Simulation summary

According to r2SCAN, Fe4Mn4Ni2PdPt in No. 8 (remark: doubtful: it includes the strain energy of another functional's geometry) has a ΔH_mix relative to Mn2Fe2PtNi (Amm2) and Mn2Fe2PdNi (Amm2) of -3.384 meV/atom.